With HSE06+rVV10 on r²SCAN+rVV10 geometries, we obtain for Bi adatom on free-standing 1H-MoTe<sub>2</sub> monolayer with a Mo monovacancy (remark: not checked against measurements; a trap on the path costs more to leave; leaving the opening costs more) a through-sheet diffusion barrier from where the atom lands of 1.11 eV. Calculations on the ligand transfer F* + AlCl(CH3)2 → CH3* + AlFCl(CH3), which hands CH3 to a top Sn atom (originally bonded to 5 O and 1 F) on rutile-structured SnO<sub>2</sub>(110) after surface fluorination to 9.3 F/nm² (1.29 nm² supercell) with r²SCAN+rVV10 (remark: its electronic state is in doubt; sensitive to the slab's thickness) yield a zero-point energy contribution to the adsorption energy prior to reaction of -0.03 eV. Calculations on nitrogen in an interstitial position in β-Ga<sub>2</sub>O<sub>3</sub> in C2/m (charge 0, spin 1/2, about C1 symmetry, nucleus: Ga with 1 N at 1.94 Å and 5 O at 1.95 to 2.15 Å, 1.94 Å from the atom with the most spin) with DD-PBE0 on HSE06 geometries yield a ⁶⁹Ga quadrupolar coupling constant C<sub>Q</sub> of -26.9 MHz and a spin-up minus spin-down electron count in the atom's Voronoi cell of -0.002 electrons. Calculations on CH<sub>2</sub>CCHCCH<sub>2</sub>(ads) → CH<sub>2</sub>CCH(ads) + CH<sub>2</sub>C(ads) on mixed-terminated (Al/Sc) Al<sub>3</sub>Sc(111) with RPBE//rev-vdW-DF2 yield an E<sub>a</sub> from the adsorbed reactant of 1.18 eV. With r²SCAN + a Boltzmann size-effect model, we obtain for CaPd<sub>2</sub>P<sub>2</sub> in I4/mmm ((100)-oriented single crystal, current direction [010], completely diffuse boundary scattering at the surfaces) (remark: not checked against measurements; its bulk resistivity comes from a calculation that missed its lab check) an electrical resistivity as a 5 nm thin film at 295 K of 42.5 micro-ohm cm, an electrical resistivity as a 10 nm thin film at 295 K of 36.4 micro-ohm cm and an electrical resistivity as a 20 nm thin film at 295 K of 33.4 micro-ohm cm. With r²SCAN, we obtain for H-doped Σ5 (001) twist grain boundary in fcc Ir (most stable interstitial site, solute coverage of 1 atom per 0.74 nm²) (remark: this method missed its lab check) a ΔE<sub>seg</sub> from a bulk Ir interstitial site (negative = attractive) of -0.73 eV. With r²SCAN + T-matrix and Boltzmann transport, we obtain for N on C's site in C in Fd-3m (charge +1, no free-carrier scattering, 1e20 defects/cm³) (remark: this method missed its lab check on dopants that give free carriers) a mean phonon-defect scattering rate at 4 THz (force-constant perturbation only) of 0.0060 ns⁻¹, a mean phonon-defect scattering rate at 6 THz (force-constant perturbation only) of 0.032 ns⁻¹, a mean phonon-defect scattering rate at 8 THz (force-constant perturbation only) of 0.11 ns⁻¹, a mean phonon-defect scattering rate at 12 THz (force-constant perturbation only) of 0.62 ns⁻¹, a mean phonon-defect scattering rate at 16 THz (force-constant perturbation only) of 2.9 ns⁻¹ and a mean phonon-defect scattering rate at 24 THz (force-constant perturbation only) of 14 ns⁻¹. With HSE06 ΔSCF on r²SCAN+rVV10 geometries, we obtain for a surface O atom (bonded to Si, and to Si of the adsorbate; level with the adsorbate-free surface's top heavy atom) beside the adsorbed product of the step O-Si(SiCl3)Cl2* + NH3 → O-Si(SiCl3)Cl(NH2)* + HCl (earlier: Si2Cl6 binds at O-H and loses Cl as HCl; SiCl3 = trichlorosilyl) on α-cristobalite SiO2(101) with 4.9 single silanols per nm² (coverage 0.61 per nm²) (remark: its lab check passed, but had no case like this; the product may have lower forms) an O 1s core ionization energy (relative to the vacuum level of the surface with no adsorbate, calibrated using one experimental peak) of 538.05 eV and a ΔBE(O 1s) vs. the substrate peak of 0.10 eV. With r²SCAN ΔSCF, we obtain for a Ga atom (with a share of the trapped electrons; neighbours O at 1.88, 1.89 and 1.92 Å; nearest metal Ga at 2.60 Å; 1.68 Å from the defect) at an O vacancy holding one H (charge -1; as H on metal; the missing O was bonded to 1 In, 1 Ga and 2 Zn; nearest metals Ga at 1.2 Å, Ga at 1.7 Å, Ga at 2.8 Å, Zn at 3.0 Å and In at 3.3 Å) in InGaZnO<sub>4</sub> quenched into the amorphous state at 3 K ps⁻¹ (remark: not checked against measurements; a learned potential made the glass; it may ionize in a larger cell; metals trap two of the electrons, and in HSE06 such forms are almost never as stable as charge +1; without the cell's charged background, about 0.2 eV higher per unit of positive charge) a Ga 2p core-level shift (CLS) from the mean Ga binding energy in the pristine film of -0.95 eV. With rev-vdW-DF2, we obtain for N-terminated ε-TaN(10-11) with an adsorbed layer of NH<sub>2</sub> (supercell area of 1.12 nm²) (remark: lies above a mixture of thinner and denser layers in rev-vdW-DF2) a work function of the adsorbate-covered surface at 5.4 per nm² of 3.18 eV and a mean Bader charge per adsorbate at 5.4 per nm² of -0.55 e. Calculations on the reaction Ru(EtCp)2 → C14H17Ru* + H* (by C-H scission; Ru(EtCp)2 = bis(ethylcyclopentadienyl)ruthenium) at a full inhibitor layer of 2,2,6,6-tetramethyl-3,5-heptanedione (enol) (bound by Hthd → C11H19O2* + ½ H2; 1.9 per nm²) on clean ruthenium (0001) surface (surface cell area 1.57 nm²) with rev-vdW-DF2//r²SCAN+rVV10 (remark: not checked against measurements) yield a reaction energy from the separated reactants to the adsorbed products of 1.26 eV. Calculations on the reaction [C4H9S]* + Mo(C6H6)2 → [C4H9S]Mo(C6H6)* + C6H6 at a full inhibitor layer of butanethiol (bound by BuSH → C4H9S* + ½ H2; 5.6 per nm²) on clean (100)-oriented TiN surface (lateral cell area 1.78 nm², under 10 Pa of gas) with transition-state theory on optB88-vdW//r²SCAN+rVV10 (remark: not checked against measurements; from a constrained structure, not a true saddle; its electronic state is in doubt; the reference layer relaxed to a lower form; with estimated vibrations) yield an Arrhenius E<sub>a</sub> of the reaction from the adsorbed state at 250 °C of 5.70 eV and a log10 of the forward rate constant from the adsorbed state (s⁻¹) at 250 °C of -42.1. Calculations on one H2 molecule on free-standing pristine monolayer InSe (in its well within the opening) with r²SCAN+rVV10 yield a COM distance from the sheet midplane of 0.00 Å, an acute angle between the molecule's axis and the sheet's normal of 87 degrees, a net Bader charge on the molecule of -0.11 e, a shortest interatomic distance between the molecule's hydrogen and the sheet's indium of 2.50 Å, a H-H bond length in the molecule of 0.756 Å and an aperture expansion (mean in-plane nearest-neighbor displacement away from the guest) of 0.11 Å. With HISS, we obtain for an unsaturated bond on a C atom bonded to three Si atoms, close to the interface of Al<sub>2</sub>O<sub>3</sub> on 4H-SiC(0001) (1.0 Å into the 4H-SiC from interface 2, the C face, (000-1), of 4H-SiC against Al2O3, total charge 0, reaction: among the atoms of C• + H2, a step that breaks C-H and Al-H and forms C-H, Al-H and Al-H) (remark: one path at one site in one model; the dangling bond's spin starts on another atom; an end point may not be fully relaxed; the path dips below its start; the same calculation in HSE06 missed its lab check) an energy of the reaction-path starting point relative to the neutral dangling bond and H<sub>2</sub> at infinite separation of 1.46 eV. With RPBE ΔSCF on r²SCAN+rVV10 geometries, we obtain for a C atom (bonded to 3 H and C) of gaseous acetonitrile (MeCN) (isolated molecular species) a C 1s CEBE (vs. vacuum, calibrated to one measured line) of 292.69 eV and a C 1s core-level shift with respect to C bound to 4 H atoms in gaseous CH<sub>4</sub> of 1.85 eV. Calculations on the wet chemical oxidation of the Ga-P bond in GaP (cluster model Ga(OH)<sub>2</sub>(H<sub>2</sub>O)-PH<sub>2</sub>) by aqueous Br<sub>2</sub> (3 more waters included explicitly, 1 mol dm⁻³ etchant, oxidation proceeds stepwise) with ωB97M-V/C-PCM//B3LYP-D4 (remark: this method missed its lab check; includes the metal's uptake of water; the metal may hold too few waters) yield a Gibbs free energy of the reactant complex relative to the separated reactants at 25 °C of -0.5 kJ mol⁻¹, a Gibbs energy of the first intermediate relative to the separated reactants (with the bond whole and no new group other than water on the metal after the oxidant has split, 25 °C) of -143.5 kJ/mol, a Gibbs energy of the second intermediate relative to the separated reactants (with the bond whole and no new group other than water on the metal after the oxidant has split, 25 °C) of -159.9 kJ/mol, a Gibbs energy of the third intermediate relative to the separated reactants (with the bond whole and a new group other than water on the metal after the oxidant has split, 25 °C) of -177.2 kJ/mol, a free energy of the Ga–P bond-breaking transition state TS4 relative to the isolated reactants at 25 °C of -165.3 kJ mol⁻¹ and a product-complex free energy at 25 °C, referenced to the free reactants of -285.1 kJ mol⁻¹. Calculations on surface-bound I atom on Si-terminated TaSi<sub>2</sub>(10-12) with rev-vdW-DF2 (remark: this method missed its lab check; the surface itself rearranges) yield an adsorption energy E<sub>ads</sub> (negative = bound) of -2.78 eV and a formation energy (reference species: HI(g), H<sub>2</sub>(g)) of -1.65 eV. With optB88-vdW//rev-vdW-DF2, we obtain for the reaction Rh(C2H4)2(acac)(g) + 1/2 CH3CH2OH(g) → Rh(s) + 3/2 CH2CO(g) + 2 C2H4(g) + C2H2(g) + CO(g) + 5/2 H2(g) (acac: acetylacetonate) (remark: this method missed its lab check, putting depositions too far uphill) a reaction energy (electronic) of 6.70 eV, a free energy change of the reaction at 200 °C, 1 bar of each gas of 1.15 eV, a free energy change of the reaction at 300 °C, 1 bar of each gas of 0.18 eV and a free energy change of the reaction at 400 °C, 1 bar of each gas of -0.78 eV. Calculations on the band of the antisymmetric deformation of BH3 bonded to Si (2 modes per cell) at the reacting site after the step B2H6(g) → BH3* + BH3(g) (at an adatom and the nearest rest atom (bare Si and bare Si)) on clean Si(111)-2×2 with adatoms (1.5 nm² cell) with GGA-PBEsol (remark: the product may have lower forms) yield a mean harmonic wavenumber weighted by IR intensity of 1039 cm-1. With ωB97M-V//ωB97X-D3(BJ), we obtain for the gas-phase oxidative addition RhCl(PF3)2 + Si2H6 → Rh(SiH3)2Cl(PF3)2 an Eckart tunneling coefficient of the highest-lying transition state at 100 °C of 1, an Eckart tunneling coefficient of the highest-lying transition state at 200 °C of 1, an Eckart tunneling coefficient of the highest-lying transition state at 300 °C of 1 and an Eckart tunneling coefficient of the highest-lying transition state at 400 °C of 1. With harmonic transition-state theory on RPBE//rev-vdW-DF2, we obtain for the reaction TiCl4* + H* → TiCl3* + HCl* on Al-terminated γ-TiAl(110) (remark: may include the slab's own magnetism) a log10 k<sub>fwd</sub> (s⁻¹ per site, unit coverages) at 200 °C of -7.0, a log10 k<sub>fwd</sub> (s⁻¹ per site, unit coverages) at 300 °C of -3.3, a log10 k<sub>fwd</sub> (s⁻¹ per site, unit coverages) at 400 °C of -0.6 and a 300 °C reverse rate constant per site at unit coverages, log10(k/s⁻¹) of 9.4. Calculations on an inhibitor layer of butanethiol (bound by BuSH → C4H9S* + ½ H2) on Mo(110) with a (2×1) overlayer of 0.5 ML O in threefold hollow sites (surface cell area 1.82 nm²) with RPBE//r²SCAN+rVV10 (remark: r2SCAN+rVV10 missed its lab check on layers' densities and losses) yield a reaction energy per added molecule from 0 to 0.6 per nm² of -0.76 eV, a reaction energy per added molecule from 0.6 to 1.1 per nm² of -0.60 eV, a reaction energy per added molecule from 1.1 to 1.7 per nm² of -0.58 eV, a reaction energy per added molecule from 1.7 to 2.2 per nm² of -0.39 eV, a reaction energy per added molecule from 2.2 to 2.8 per nm² of -0.47 eV and a reaction energy per added molecule from 2.8 to 3.3 per nm² of 0.01 eV. With rev-vdW-DF2, we obtain for the elementary step CH<sub>3</sub>C* → CH<sub>3</sub>* + C* on CoSi(100) with mixed Co/Si termination a carbon–carbon distance in the transition structure (bond being broken) of 2.19 Å, an imaginary frequency of the transition state (magnitude, rigid slab) of 470 cm-1, a net atomic Bader charges summed over the adsorbate in the transition state of -1.76 e and a zero-point energy correction to the forward activation energy of -0.10 eV. Calculations on aniline adsorbed on bare anatase TiO2(101) (coverage 0.86 per nm², intact) with HSE06-D3//r²SCAN+rVV10 yield an adsorption energy (negative if bound) of -1.58 eV. Calculations on copper on an aluminum site at an antiphase domain boundary lying on (110) in RuAl in Pm-3m (shift vector 1/2[1-11], laterally offset from the ideal fault structure) with RPBE on r²SCAN geometries (remark: not checked against measurements) yield a ΔE<sub>seg</sub> (site adjacent to the fault plane, nearest position, negative = segregation favored) of -0.351 eV. With r²SCAN ΔSCF, we obtain for an O atom (of a hydroxyl; neighbours In at 2.19 Å (which has 6 O), Zn at 2.24 Å (4 O), In at 2.27 Å (6 O); H at 0.991 Å; 0.99 Å from the defect) at interstitial H (charge -1; as a hydroxyl; nearest metals Zn at 2.1 Å, In at 2.5 Å, In at 2.5 Å, In at 2.6 Å and In at 3.2 Å) in amorphous In-Zn mixed oxide with a molar In-to-Zn ratio of 5:1 (remark: a learned potential made the glass; it may ionize in a larger cell; metals trap two of the electrons, and in HSE06 such forms are almost never as stable as charge +1; without the cell's charged background, about 0.2 eV higher per unit of positive charge) an O 1s core-level shift (CLS) from the mean O binding energy in the pristine film of 1.52 eV. Calculations on vapor-phase HN<sub>3</sub> splitting into neutral N<sub>2</sub> and NH fragments (parent molecule: hydrazoic acid) with PBE0-D3(BJ)//ωB97X-D3(BJ) (remark: not checked against measurements) yield a bond strength (BDE, 0 K) of 1.00 eV. With RPBE, we obtain for As diffusion along the Σ5(210)[001] STGB in fcc Cu (remark: the same calculation in r2SCAN missed its lab check; may depend on the cell's width) an As_Cu–V_Cu pair migration barrier along [1-20] of 0.64 eV. With RPBE-D3//r²SCAN+rVV10, we obtain for acetic acid adsorbed on amorphous HfO2 with 6.7 F per nm² (coverage 0.84 per nm², intact) (remark: not checked against measurements; one small patch, and a learned potential made the glass; the surface is metastable, as it has a lower form; at best metastable, as a reacted form is lower in r2SCAN+rVV10; a bond of the surface opens) an adsorption energy (negative if bound) of -1.26 eV. With r²SCAN, we obtain for Si-doped polar orthorhombic ZrO<sub>2</sub> (Pca2₁) with Si on 6.25% of cation sites (coherently strained (001) film, -3% biaxial, disorder represented by one Zr<sub>30</sub>Si<sub>2</sub>O<sub>64</sub> quasirandom cell, single ferroelectric domain, 1-axis long, 3-axis parallel to the fluorite-referenced polarization) (remark: not checked against measurements; functionals disagree widely) an e33 of 0.32 C m⁻². With optB88-vdW//r²SCAN+rVV10, we obtain for the reaction W(CO)6 → W(CO)5* + CO at a full inhibitor layer of aniline (bound by aniline + OH* → C6H6N* + H2O; 4.5 per nm²), less one molecule per cell, on a-Al<sub>2</sub>O<sub>3</sub> with an OH site density of 7.2 sites/nm² (surface cell area 1.11 nm²) (remark: not checked against measurements; from a constrained structure, not a true saddle; one patch of a glass that a learned potential made; the slab has a lower form) an energy of the transition state with respect to the separated reactants of 2.03 eV, a transition-state energy relative to the adsorbed state of 2.66 eV and an inhibitor-induced shift in transition-state energy (inhibited minus uninhibited surface, each at its best site) of 1.64 eV. With PBE0-D3(BJ), we obtain for the gas-phase reaction [Pb(OH)2]2 → 2 Pb(OH)2 (remark: not checked against measurements) a heat of dissociation at 298 K of 161.6 kJ mol⁻¹ and a reaction entropy change at 298 K, 1 bar of 179 J/(mol K).